First-principles data

* ZrAl (#63), 0.2 at% Al above stoichiometry: r2SCAN + dilute-defect thermodynamics (remark: this method missed its lab check on diffusion in compounds) effective activation energy at 300 °C of diffusion by the Zr vacancy, formation plus migration (along b) 4.61 eV, effective activation energy at 300 °C of diffusion by the Al interstitial, formation plus migration (along b) 3.69 eV, effective activation energy at 300 °C of diffusion by the Zr interstitial, formation plus migration (along b) 5.59 eV
* Zr<sub>2</sub>Si (#140), 0.2 at% Zr above stoichiometry: r2SCAN + dilute-defect thermodynamics (remark: this method missed its lab check on diffusion in compounds) effective activation energy at 300 °C of diffusion by the Zr vacancy, formation plus migration (in the basal plane) 6.67 eV
* Zr4Al3 (P6/mmm), 0.2 at.% excess Al: RPBE + dilute-defect thermodynamics (remark: the same calculation in r2SCAN missed its lab check on diffusion in compounds; a lower path may exist) effective activation energy at 300 °C of diffusion by the Zr vacancy, formation plus migration (in the basal plane) 4.16 eV, effective activation energy at 300 °C of diffusion by the Al interstitial, formation plus migration (in the basal plane) 3.35 eV, effective activation energy at 300 °C of diffusion by the Zr interstitial, formation plus migration (in the basal plane) 5.64 eV
* ZrSi (#63), 0.2 at% Si above stoichiometry: PBEsol + dilute-defect thermodynamics (remark: the same calculation in r2SCAN missed its lab check on diffusion in compounds; a lower path may exist) effective activation energy at 300 °C of diffusion by the Zr vacancy, formation plus migration (along a) 4.33 eV, effective activation energy at 300 °C of diffusion by the Si antisite-vacancy pair, formation plus migration (along a) 3.48 eV, effective activation energy at 300 °C of diffusion by the Zr interstitial, formation plus migration (along a) 10.83 eV